Task: estimate the r2SCAN result for the Hf_{In}-V_{Ga} complex in InGaZnO4 (indium gallium zinc oxide) (space group P2/m, No. 10) (ordered alloy) (remark: the host may rearrange around Hf_In–v_Ga(+1); Hf_In–v_Ga can rearrange into a lower defect).
Answer: charge-state transition level (-1/+1) referenced to the VBM 0.23 eV

Q: What does r2SCAN give for a neutral Ta vacancy in alpha-Ta2C (space group P-3m1) (Ta-rich)?
A: The formation energy of the unrelaxed defect is 5.90 eV and the net magnetic moment change Δμ is 0.0 μB.

Q: What does r²SCAN+rVV10 give for a V_{F}^0 center in Sb3O2F5 (space group P2/c, No. 13) (4g site at (0.16, 0.23, 0.95), under F-rich conditions)?
A: The defect formation enthalpy ΔHf is 4.63 eV.

Task: estimate the r²SCAN+rVV10 with HSE06 band edges result for a V_{In} center in Cu2InAlTe4 (space group I-4, No. 82) (remark: further charges may be stable).
Answer: unpaired electron number in the q = -1 state 0.00, unpaired electron number in the q = -2 state 1 and unpaired electron number in the q = -3 state 0.00

Task: estimate the r2SCAN result for the (111) surface of Ti6PdSb (space group Pm-3, No. 200) (3 Ti termination above Pd).
Answer: work function Φ 3.37 eV

Q: What does r²SCAN+rVV10 give for a self-trapped hole polaron in Mg2Sn2As3P (space group C2, No. 5) (remark: no self-trapped carrier was found)?
A: The trapping energy is 0.00 eV.

Task: estimate the HSE06 result for a Hf_{Ca} center in Sr3CaHf4O12 (space group Pm, No. 6).
Answer: charge-state transition level (0/+2) referenced to the VBM 5.34 eV, charge-state transition level (0/+2) under the CBM 0.57 eV, charge-state transition level (-1/0) referenced to the VBM 5.69 eV, charge-state transition level (-1/0) under the CBM 0.22 eV, charge-state transition level (-2/-1) referenced to the VBM 5.90 eV and charge-state transition level (-2/-1) under the CBM 0.01 eV

Q: What does r²SCAN+rVV10 give for the (001) surface of InSbS4 (space group P2/m, No. 10) (2 S termination above InSb)?
A: The S surface-atom displacement along the outward normal, referenced to the slab center is 0.01 angstrom.

Task: estimate the r²SCAN+U result for the random-alloy phase of Sr2Cr0.75Al0.25TaO6 (space group Fm-3m, No. 225) (remark: The cell didn't keep the structure that is given, since the atoms of one kind of site moved 0.18 Å together, so its values are those of a distorted form).
Answer: atomic volume 12.2 Å³/atom

Experimentally, SnO (P4/nmm) has an electron affinity of 3.8 eV (printed film about 4 nm thick, UPS).
Task: estimate the HSE06 result for the (120) surface of SnO (stannous oxide) (space group Pmn2_1, No. 31) (O termination above Sn, from the bulk band edges).
Answer: E_vac − E_CBM 3.18 eV

Task: estimate the r2SCAN result for the random-alloy phase of Cr3Ge0.5Ir0.5 (space group Pm-3n, No. 223).
Answer: average Cr–Ge bond length 2.66 angstrom and average Cr–Ir bond length 2.65 angstrom

Task: estimate the r2SCAN result for the (20-1) surface of Cr3S4-type FeTi2S4 (S termination above Ti).
Answer: work function Φ 5.49 eV

Q: What does r²SCAN+rVV10 with HSE06 band edges give for a La_{Ba} center in Ba2GeSb4S10 (space group P4_2/mbc, No. 135) (optimal growth conditions for forming the defect) (remark: further charges may be stable)?
A: The defect formation enthalpy with the Fermi energy at midgap is 0.26 eV.

Q: What does r2SCAN give for the (010) surface of Ti3AuAl2 (space group Cmmm) (ending in Ti over Al)?
A: The Ti surface-atom displacement along the outward normal, referenced to the slab center is -0.05 angstrom.

Q: What does r²SCAN+U give for the (111) surface of V2O3 (vanadium trioxide) (space group Iba2, No. 45) (3 O termination above 2 O, from the bulk band edges)?
A: The ionization potential (IP) is 4.78 eV.

Q: What does r²SCAN+rVV10 with HSE06 band edges give for a Li_{Cd} center in Hg3CdS4 (space group Pmn2_1, No. 31) (optimal growth conditions for forming the defect)?
A: The charge-state +1 formation energy (EF at the VB maximum) is 0.46 eV and the charge-state -1 formation energy (EF at the VB maximum) is 0.89 eV.